Simulation summary

formula	symmetry	theory	remark	result
ScCoSi<sub>3</sub>	Cmmm, orthorhombic	r²SCAN	-	L* 73; CIELAB a* -1; CIE 1976 b* coordinate -1; CIELAB chroma C* 2
In<sub>2</sub>Te	Cmcm, orthorhombic	r2SCAN+rVV10	metallic, and in good metals electrons carry most of the heat	bulk-to-shear modulus ratio 2.10; longitudinal wave velocity 2.92 km/s; shear sound velocity 1.58 km/s; average sound velocity 1.76 km/s; Debye temperature θ<sub>D</sub> 169 K; minimal lattice thermal conductivity (k<sub>min</sub>) 0.35 W/m·K